SrAl<sub>2</sub>Si<sub>2</sub> (space group P-3m1) by SCAN → N(E) within ~0.2 eV of E<sub>F</sub> 0.090 states/eV per atom
zinc blende SnGe by r2SCAN → N(E) within ~0.2 eV of E<sub>F</sub> 0.015 states/eV per atom, modulus of rigidity (Hill average) 36.18 GPa, Hill Young's modulus E<sub>H</sub> 89.05 GPa, ΔE relative to P3m1 -59.55 meV atom⁻¹, Poisson's ratio (Hill) 0.231, Vickers hardness predicted by an empirical model 5.463 GPa
RhCo (space group Pm-3m) by PW91 (remark: not the ground state) → N(E) within ~0.2 eV of E<sub>F</sub> 1.622 states/eV per atom, average Fermi velocity 3.054 10⁵ m/s, spin polarization around the Fermi energy -40.94 %, largest single-site spin moment (m<sub>max</sub>) 1.949 μB
C15 YIr<sub>2</sub>, (001) in-plane biaxial strain of -1% by PBE+rVV10L → N(E) within ~0.2 eV of E<sub>F</sub> 0.604 states/eV per atom
Y<sub>2</sub>GaIn<sub>2</sub>As (space group Amm2), under 1.5 GPa pressure by LDA → N(E) within ~0.2 eV of E<sub>F</sub> 0.362 states/eV per atom
Mo by LDA → N(E) within ~0.2 eV of E<sub>F</sub> 0.622 states/eV per atom, average Fermi velocity 8.049 10⁵ m/s
TiNbNi4Al2 (space group P4/mmm) by PBE → N(E) within ~0.2 eV of E<sub>F</sub> 0.857 states/eV per atom
TaNb2N3 (space group P-6m2) by PBEsol → N(E) within ~0.2 eV of E<sub>F</sub> 0.092 states/eV per atom
YNi<sub>2</sub>B<sub>2</sub>C (space group I4/mmm) by PBE → N(E) within ~0.2 eV of E<sub>F</sub> 0.504 states/eV per atom
MnFePd3Ni3 (space group Pmmm), +2.4% uniaxial strain along [010], other dimensions held by LDA → N(E) within ~0.2 eV of E<sub>F</sub> 0.772 states/eV per atom, spin polarization around the Fermi energy -39.87 %, largest single-site spin moment (m<sub>max</sub>) 3.650 μB
In3NAs2 (space group P3m1) by LDA → N(E) within ~0.2 eV of E<sub>F</sub> 0.129 states/eV per atom
CaZn2NSb (space group Pmmm) by revTPSS → N(E) within ~0.2 eV of E<sub>F</sub> 0.283 states/eV per atom
NbWS3Te (space group P3m1), +0.8% biaxial strain in the (0001) plane by rev-vdW-DF2 → N(E) within ~0.2 eV of E<sub>F</sub> 0.475 states/eV per atom
La<sub>2</sub>Y<sub>2</sub>Si<sub>3</sub> (space group P-6m2), under 1.5 GPa pressure by rSCAN → N(E) within ~0.2 eV of E<sub>F</sub> 0.920 states/eV per atom
MnSn (space group P213), on the lattice of MnGe by rev-vdW-DF2 → N(E) within ~0.2 eV of E<sub>F</sub> 0.875 states/eV per atom, spin polarization around the Fermi energy 3.24 %, largest single-site spin moment (m<sub>max</sub>) 1.749 μB
PbSi<sub>3</sub>CGe<sub>3</sub> (space group Pmm2), biaxially strained by +2% in the (100) plane, cell otherwise fixed by PBE → N(E) within ~0.2 eV of E<sub>F</sub> 0.194 states/eV per atom